DFT results

We ran r²SCAN on Y2O2(O2) [P3121] and found that its ρ is 5.21 g cm⁻³, its energy relative to the most stable decomposition products is 1 meV atom⁻¹ and its cohesive energy Ec is 6.50 eV/atom.
Measurements on Y2SiO5 (C2/c) find a density of 4.44 g/cm³ (monoclinic C2/c, single crystal). We ran r²SCAN on X2 phase yttrium oxyorthosilicate and found that its ρ is 4.43 g cm⁻³, its energy relative to the most stable decomposition products is -36 meV atom⁻¹ and its cohesive energy Ec is 7.04 eV/atom.
When MoTi2B2 [P4/mbm, #127] is calculated with r²SCAN, the ρ is 6.19 g cm⁻³, the energy relative to the most stable decomposition products is 21 meV atom⁻¹, the cohesive energy Ec is 6.19 eV/atom and the density of states at the Fermi level is 0.47 per eV per atom.
When CuBeAlSi2S7 [P31] is calculated with r²SCAN, the ρ is 2.45 g cm⁻³, the energy relative to the most stable decomposition products is 87 meV atom⁻¹ and the cohesive energy Ec is 4.26 eV/atom.
We ran PBEsol on BeW2 [I4/mcm, #140] and found that its ρ is 16.21 g cm⁻³, its energy relative to the most stable decomposition products is 44 meV atom⁻¹ and its density of states at the Fermi level is 0.34 per eV per atom.
When W3VC4 [P6_3/mmc, #194] is calculated with r²SCAN, the ρ is 13.47 g cm⁻³, the energy relative to the most stable decomposition products is 55 meV atom⁻¹, the cohesive energy Ec is 7.61 eV/atom and the density of states at the Fermi level is 0.25 per eV per atom.
As measured, Pd3P (Pnma) has a density of 10.275 g/cm³ (x-ray). When Pd3P [Pnma, #62] is calculated with r²SCAN, the ρ is 9.92 g cm⁻³, the energy relative to the most stable decomposition products is -44 meV atom⁻¹, the cohesive energy Ec is 4.43 eV/atom and the density of states at the Fermi level is 0.32 per eV per atom.
When Fe3Mn2Si [P4/nmm, #129] is calculated with r²SCAN, the ρ is 7.13 g cm⁻³, the energy relative to the most stable decomposition products is 33 meV atom⁻¹, the cohesive energy Ec is 4.34 eV/atom and the density of states at the Fermi level is 0.55 per eV per atom.
We ran r²SCAN on CsCl-type RhY and found that its ρ is 7.99 g cm⁻³, its energy relative to the most stable decomposition products is -81 meV atom⁻¹, its cohesive energy Ec is 5.65 eV/atom and its density of states at the Fermi level is 0.44 per eV per atom.
We ran r²SCAN on TiPbCa2O6 [P2_1/c, #14] and found that its ρ is 5.80 g cm⁻³, its energy relative to the most stable decomposition products is 34 meV atom⁻¹ and its cohesive energy Ec is 5.54 eV/atom.
We ran r²SCAN on Pt3Ho2Li [C2/m, #12] and found that its ρ is 13.63 g cm⁻³, its energy relative to the most stable decomposition products is -6 meV atom⁻¹ and its density of states at the Fermi level is 0.32 per eV per atom.
We ran r2SCAN+rVV10 on InGeSbO6 [P321, #150] and found that its ρ is 6.76 g cm⁻³, its energy relative to the most stable decomposition products is -14 meV atom⁻¹ and its cohesive energy Ec is 4.80 eV/atom.
When In2Mg3BiPbTlO12 [R3, #146] is calculated with r²SCAN, the ρ is 7.53 g cm⁻³, the energy relative to the most stable decomposition products is 11 meV atom⁻¹ and the cohesive energy Ec is 4.32 eV/atom.
We ran r²SCAN on Pd11MgP2 [P4/mmm, #123] and found that its ρ is 9.93 g cm⁻³, its energy relative to the most stable decomposition products is 12 meV atom⁻¹, its cohesive energy Ec is 4.29 eV/atom and its density of states at the Fermi level is 0.39 per eV per atom.
When Ta3N [C2221] is calculated with r²SCAN, the ρ is 15.67 g cm⁻³, the cohesive energy Ec is 7.91 eV/atom and the density of states at the Fermi level is 0.407 per eV per atom.
When Be2Fe6N [Fm-3m, #225] is calculated with r²SCAN, the ρ is 6.43 g cm⁻³, the energy relative to the most stable decomposition products is 369 meV atom⁻¹, the cohesive energy Ec is 4.48 eV/atom and the density of states at the Fermi level is 0.45 per eV per atom.